{"compound": "Li2CdZnF6", "space_group": "R3", "method": "DFT-r2SCAN", "electron density of states mass [m_e]": 0.55, "effective density of conduction states at 300 K [per cm³]": 1e+19, "distance to the next conduction band [eV]": 4.24, "hole mass [m_e]": 5.1, "hole density of states mass [m_e]": 14, "effective density of valence states at 300 K [per cm³]": 1.3e+21}
{"compound": "Na3La2YSe6", "space_group": "C2/m", "method": "r2SCAN+rVV10", "electron density of states mass [m_e]": 1.1, "effective density of conduction states at 300 K [per cm³]": 2.9e+19, "distance to the next conduction band [eV]": 0.35, "hole mass [m_e]": 1.4, "hole density of states mass [m_e]": 3.8, "effective density of valence states at 300 K [per cm³]": 1.9e+20}
{"compound": "CuMg30CrO32", "space_group": "P4/mmm", "method": "r2SCAN+U", "electron density of states mass [m_e]": 12, "effective density of conduction states at 300 K [per cm³]": 1.1e+21, "distance to the next conduction band of its spin [eV]": 0.28, "distance to the conduction bottom of the other spin [eV]": 0.79, "hole density of states mass [m_e]": 11, "effective density of valence states at 300 K [per cm³]": 9.8e+20}
{"compound": "SrScNpO6", "space_group": "P-31c", "method": "DFT-r2SCAN", "electron density of states mass [m_e]": 25, "effective density of conduction states at 300 K [per cm³]": 3.2e+21, "distance to the next conduction band [eV]": 0.00, "hole mass [m_e]": 4.1, "hole density of states mass [m_e]": 5.1, "effective density of valence states at 300 K [per cm³]": 2.9e+20}
{"compound": "Ti5V(PO4)6", "space_group": "P1", "method": "r2SCAN+U", "electron density of states mass [m_e]": 21, "effective density of conduction states at 300 K [per cm³]": 2.4e+21, "distance to the next conduction band of its spin [eV]": 0.02, "hole density of states mass [m_e]": 16, "effective density of valence states at 300 K [per cm³]": 1.6e+21, "distance to the next valence band of its spin [eV]": 0.31}
{"compound": "ilmenite NiTiO3", "space_group": "R-3", "method": "r2SCAN+U", "electron density of states mass [m_e]": 13, "effective density of conduction states at 300 K [per cm³]": 1.1e+21, "distance to the next conduction band of its spin [eV]": 0.01, "hole mass [m_e]": 9.7, "hole density of states mass [m_e]": 15, "effective density of valence states at 300 K [per cm³]": 1.5e+21}
{"compound": "C16H20N6O8Zn", "space_group": "P-1", "method": "r2SCAN+rVV10", "electron density of states mass [m_e]": 3.3, "effective density of conduction states at 300 K [per cm³]": 1.5e+20, "distance to the next conduction band [eV]": 0.33, "hole mass [m_e]": 22, "hole density of states mass [m_e]": 14, "effective density of valence states at 300 K [per cm³]": 1.3e+21}
{"compound": "KAgPO4", "space_group": "Pna21", "method": "DFT-r2SCAN", "electron density of states mass [m_e]": 4.2, "effective density of conduction states at 300 K [per cm³]": 2.2e+20, "distance to the next conduction band of its spin [eV]": 0.00, "hole mass [m_e]": 3.5, "hole density of states mass [m_e]": 8.2, "effective density of valence states at 300 K [per cm³]": 5.9e+20}
{"compound": "NaTl3Ce2Se6", "space_group": "C2/m", "method": "r2SCAN+rVV10", "electron density of states mass [m_e]": 29, "effective density of conduction states at 300 K [per cm³]": 3.8e+21, "distance to the next conduction band [eV]": 0.00, "hole mass [m_e]": 0.84, "hole density of states mass [m_e]": 0.92, "effective density of valence states at 300 K [per cm³]": 2.2e+19}
{"compound": "Ca3PbTi4O12", "space_group": "Pm", "method": "DFT-r2SCAN", "electron density of states mass [m_e]": 2.6, "effective density of conduction states at 300 K [per cm³]": 1.1e+20, "distance to the next conduction band [eV]": 0.07, "hole mass [m_e]": 2.0, "hole density of states mass [m_e]": 2.6, "effective density of valence states at 300 K [per cm³]": 1e+20}
{"compound": "Mn2TiO6", "space_group": "P-31m", "method": "r2SCAN+U", "electron density of states mass [m_e]": 4.3, "effective density of conduction states at 300 K [per cm³]": 2.2e+20, "distance to the next conduction band of its spin [eV]": 0.00, "hole mass [m_e]": 2.1, "hole density of states mass [m_e]": 8.5, "effective density of valence states at 300 K [per cm³]": 6.2e+20}
{"compound": "K4OsO6", "space_group": "R-3c", "method": "DFT-r2SCAN", "electron density of states mass [m_e]": 15, "effective density of conduction states at 300 K [per cm³]": 1.4e+21, "distance to the next conduction band [eV]": 0.00, "hole mass [m_e]": 23, "hole density of states mass [m_e]": 21, "effective density of valence states at 300 K [per cm³]": 2.3e+21}
{"compound": "CsLiCeCl5", "space_group": "C2/c", "method": "r2SCAN+U", "electron density of states mass [m_e]": 26, "effective density of conduction states at 300 K [per cm³]": 3.4e+21, "distance to the next conduction band of its spin [eV]": 0.02, "hole density of states mass [m_e]": 27, "effective density of valence states at 300 K [per cm³]": 3.5e+21, "distance to the next valence band of its spin [eV]": 2.01}
{"compound": "hexagonal YPO4", "space_group": "P6222", "method": "DFT-r2SCAN", "electron density of states mass [m_e]": 0.74, "effective density of conduction states at 300 K [per cm³]": 1.6e+19, "distance to the next conduction band [eV]": 0.46, "hole mass [m_e]": 3.5, "hole density of states mass [m_e]": 3.5, "effective density of valence states at 300 K [per cm³]": 1.6e+20}
{"compound": "NaPbFeO4", "space_group": "Pmc21", "method": "r2SCAN+U", "electron density of states mass [m_e]": 0.33, "effective density of conduction states at 300 K [per cm³]": 4.8e+18, "distance to the next conduction band of its spin [eV]": 0.81, "hole mass [m_e]": 4.8, "hole density of states mass [m_e]": 10, "effective density of valence states at 300 K [per cm³]": 8.2e+20}
{"compound": "KCaTiCl6", "space_group": "C2/c", "method": "r2SCAN+U+rVV10", "electron density of states mass [m_e]": 9.6, "effective density of conduction states at 300 K [per cm³]": 7.4e+20, "distance to the next conduction band of its spin [eV]": 0.00, "distance to the conduction bottom of the other spin [eV]": 0.64, "hole mass [m_e]": 17, "hole density of states mass [m_e]": 6.5}